Computed values

r²SCAN+rVV10 predicts that HP-Bi2O3 has a ρ of 9.99 g/cm3, an E_compound − E_competing phases of 27 meV per atom and an E_coh of 4.05 eV/atom. As measured, Bi2O3 (P21/c) has a cohesive energy of 3.61 eV per atom (heats of formation). As measured, Bi2O3 (α, P21/c) has a density of 9.39 g/cm³.
r2SCAN gives Zr4C3H in R-3m a ρ of 6.42 g/cm3, an E_compound − E_competing phases of 76 meV per atom, an E_coh of 6.87 eV/atom and a total DOS at the Fermi energy of 0.39 per eV per atom.